{"formula": "BiSBr", "sg": "P21/m", "case": "+1.6% biaxial strain parallel to (100), zero out-of-plane strain", "xc": "LDA", "calculated band gap [eV]": 1.30, "lab value": "unstrained BiSBr (SbSI type, Pnma): band gap = 1.88 eV"}
{"formula": "BiGaO3", "sg": "Pcca", "case": "[001] axis strained uniaxially by +1.2%", "xc": "HSE06", "calculated band gap [eV]": 3.16}
{"formula": "Cu2CdGeSTe3", "sg": "Cm", "xc": "HISS", "calculated band gap [eV]": 1.22}
{"formula": "K2SiCl6", "sg": "Fm-3m", "xc": "RS-DDH", "calculated band gap [eV]": 6.22}